First-principles data

| Crystal | Symmetry | System | Functional | Remark | Result |
|---|---|---|---|---|---|
| low quartz (SiO₂) | - | C_O–C_O, charge -1, spin 1/2, about C1 symmetry, nucleus: O with 2 Si at 1.59 to 1.63 Å, 3.66 Å from the atom with the most spin | DFT-HSE06 | - | ¹⁷O Fermi contact term -23.6 MHz; axial component of the ¹⁷O hyperfine tensor, (A∥ − A_iso)/2 -1.66 MHz; quadrupolar coupling constant χ of oxygen-17 -5.47 MHz; EFG asymmetry parameter η 0.10; net unpaired spin inside the atomic Voronoi polyhedron 0.015 electrons; net s-electron spin within the atom's projector augmented-wave sphere 0.003 electrons |
| alpha-quartz GeO₂ | #152 | point defect V_O, charge +1, spin 1/2, about C1 symmetry, nucleus: O with 2 Ge at 1.74 to 1.76 Å, 1.76 Å from the atom with the most spin | DFT-HSE06 | this charge is never the stable one | ¹⁷O Fermi contact term -80.3 MHz; axial component of the ¹⁷O hyperfine tensor, (A∥ − A_iso)/2 -12.1 MHz; quadrupolar coupling constant χ of oxygen-17 -7.73 MHz; EFG asymmetry parameter η 0.46; net unpaired spin inside the atomic Voronoi polyhedron 0.075 electrons; net s-electron spin within the atom's projector augmented-wave sphere 0.009 electrons |
| monoclinic HfO₂ | - | point defect Au_Hf, charge +2, spin 1/2, about C1 symmetry, nucleus: O with 4 Hf at 2.15 to 2.24 Å, 2.52 Å from the atom with the most spin | PBEsol on HSE06 geometries | - | ¹⁷O Fermi contact term -4.41 MHz; axial component of the ¹⁷O hyperfine tensor, (A∥ − A_iso)/2 -6.20 MHz; quadrupolar coupling constant χ of oxygen-17 -0.49 MHz; net unpaired spin inside the atomic Voronoi polyhedron 0.037 electrons |
| corundum (Al₂O₃) | - | Si_Al–V_O, charge 0, spin 1/2, about C1 symmetry, nucleus: O with 4 Al at 1.83 to 2.02 Å, 4.35 Å from the atom with the most spin | PBEsol on HSE06 geometries | this charge is never the stable one | ¹⁷O Fermi contact term -79.4 MHz; axial component of the ¹⁷O hyperfine tensor, (A∥ − A_iso)/2 -7.02 MHz; quadrupolar coupling constant χ of oxygen-17 2.21 MHz; net unpaired spin inside the atomic Voronoi polyhedron 0.053 electrons |
| rutile (TiO₂) | - | point defect Fe_Ti, charge +2, spin 2, about Cs symmetry, nucleus: O with 3 Ti at 1.91 to 2.01 Å, 4.09 Å from the atom with the most spin, mean of 2 alike | PBEsol on HSE06 geometries | - | ¹⁷O Fermi contact term -0.66 MHz; axial component of the ¹⁷O hyperfine tensor, (A∥ − A_iso)/2 -1.21 MHz; net unpaired spin inside the atomic Voronoi polyhedron 0.029 electrons |
| tetragonal rutile SnO₂ | - | point defect Fe_Sn, charge +1, spin 3/2, about D2h symmetry, nucleus: O with 1 Fe at 1.90 Å and 2 Sn at 2.12 to 2.15 Å, 1.9 Å from the atom with the most spin, mean of 4 alike | DD-PBE0 on HSE06 geometries | the ground state is unsure | ¹⁷O Fermi contact term -5.52 MHz; axial component of the ¹⁷O hyperfine tensor, (A∥ − A_iso)/2 6.27 MHz; quadrupolar coupling constant χ of oxygen-17 7.61 MHz; net unpaired spin inside the atomic Voronoi polyhedron -0.008 electrons |
| tetragonal Hf1 O4 Si1 | #141 | point defect V_Hf, charge +2, spin 1, about C2 symmetry, nucleus: O with 1 Si at 1.63 Å and 2 Hf at 2.12 to 2.33 Å, 2.65 Å from the atom with the most spin, mean of 2 alike | PBEsol on HSE06 geometries | the state is in doubt | ¹⁷O Fermi contact term -2.91 MHz; axial component of the ¹⁷O hyperfine tensor, (A∥ − A_iso)/2 -5.60 MHz; quadrupolar coupling constant χ of oxygen-17 2.66 MHz; net unpaired spin inside the atomic Voronoi polyhedron 0.068 electrons |
| orthorhombic N2 O1 Si2 | #36 | V_O–V_Si, charge -3, spin 1/2, about C1 symmetry, nucleus: O with 2 Si at 1.63 Å, 3.75 Å from the atom with the most spin | DFT-HSE06 | - | ¹⁷O Fermi contact term -4.45 MHz; axial component of the ¹⁷O hyperfine tensor, (A∥ − A_iso)/2 -0.34 MHz; quadrupolar coupling constant χ of oxygen-17 -5.49 MHz; EFG asymmetry parameter η 0.07; net unpaired spin inside the atomic Voronoi polyhedron 0.003 electrons; spin-up minus spin-down p occupation in the atom's PAW sphere 0.001 electrons |
| InGaZnO4 | P2/m | Sn on Ga's site next to a vacancy of Ga, Ga and Zn ordered in rows, charge -1, spin 1/2, about C1 symmetry, nucleus: O with 2 Ga at 1.88 to 2.21 Å and 2 Zn at 1.98 to 1.99 Å, 2.55 Å from the atom with the most spin | DFT-HSE06 | this charge is never the stable one | ¹⁷O Fermi contact term -24.3 MHz; axial component of the ¹⁷O hyperfine tensor, (A∥ − A_iso)/2 -14.1 MHz; net unpaired spin inside the atomic Voronoi polyhedron 0.079 electrons; net s-electron spin within the atom's projector augmented-wave sphere 0.004 electrons; spin-up minus spin-down p occupation in the atom's PAW sphere 0.072 electrons |
| diamond cubic Si | #227 | Fᵢ–Oᵢ, charge 0, spin 1/2, about Cs symmetry, nucleus: O with 2 Si at 1.61 to 1.65 Å, part of the defect, 3.42 Å from the atom with the most spin | DFT-HSE06 | this charge is never the stable one | ¹⁷O Fermi contact term -2.90 MHz; axial component of the ¹⁷O hyperfine tensor, (A∥ − A_iso)/2 -0.45 MHz; quadrupolar coupling constant χ of oxygen-17 -4.33 MHz; EFG asymmetry parameter η 0.72; net unpaired spin inside the atomic Voronoi polyhedron 0.006 electrons; spin-up minus spin-down p occupation in the atom's PAW sphere 0.002 electrons |
| beta-Ga₂O₃ | #12 | point defect Mn_Ga, charge +1, spin 3/2, on the Ga site with 6 O at a mean 2.00 Å, about Cs symmetry, nucleus: O with 2 Ga at 1.87 to 2.00 Å and 1 Mn at 1.88 Å, 1.88 Å from the atom with the most spin, mean of 2 alike | r2SCAN on HSE06 geometries | in a test radical the isotropic part was over 25% off the all-electron value | ¹⁷O Fermi contact term -2.55 MHz; axial component of the ¹⁷O hyperfine tensor, (A∥ − A_iso)/2 3.56 MHz |
| monoclinic Hf1 O4 Zr1 | #7 | point defect Al_Zr, polar orthorhombic phase, Hf and Zr in alternate (001) planes, charge 0, spin 1/2, about C1 symmetry, nucleus: O with 1 Al at 1.97 Å, 1 Hf at 2.35 Å and 1 Zr at 2.47 Å, with the most spin | PBEsol on HSE06 geometries | a lower, rearranged state exists | ¹⁷O Fermi contact term -27.2 MHz; axial component of the ¹⁷O hyperfine tensor, (A∥ − A_iso)/2 -93.0 MHz; quadrupolar coupling constant χ of oxygen-17 -9.12 MHz; net unpaired spin inside the atomic Voronoi polyhedron 0.624 electrons |